{"compound": "Mn segregated at the Σ9 (221)[1-10] symmetric tilt grain boundary in fcc Rh", "system": "solute replacing Rh at 3.6 Å from the GB plane, coverage of 1 atom per 0.87 nm²", "method": "r²SCAN", "remark": "this method missed its lab check", "energy change on moving the solute from a substitutional site in bulk Rh to the segregation site [eV]": -0.12}